PBEsol+U predicts that Gd3GaO6 (space group R3, #146) (remark: doubtful: it includes the strain energy of another functional's geometry) has an energy of mixing from Ga2O3 and Gd2O3 in the R-3c structure of 61.60 meV/atom.